Computed values

Ge2Sb2Te5 (P1), P1 order with 50% unlike pairs | PBE | energy relative to the Cm ordering: -3.269 meV per atom
ordered Ga₀.₅Al₀.₅As (Cc, No. 9) | PET-OMAD-S (machine-learned potential) | energy relative to the Cm ordering: -0.051 meV per atom
ordered W₀.₅Mo₀.₅N (Pnnm, No. 58) | PET-MAD-S 1.6 (machine-learned potential) (remark: doubtful: the cells may differ in a second way, such as a distortion that only some of them made, so their differences needn't come from the stated change) | energy relative to the Cm ordering: 38.77 meV per atom
ordered Ta₀.₂₅Nb₀.₇₅P (P1, No. 1), P1 site ordering, fraction of unlike pairs = 50% | HSEsol (remark: doubtful: it includes the strain energy of another functional's geometry) | energy relative to the Cm ordering: 0.256 meV per atom